First-principles data

* BaGa2H2 (space group #164): r²SCAN wavelength (dip in reflectance) 580 nm, reflectance (dip in reflectance) 38 %
* CuCoPdS4 (space group #74): r²SCAN interband ε2 (3 eV) 13, interband ε2 (5 eV) 5.0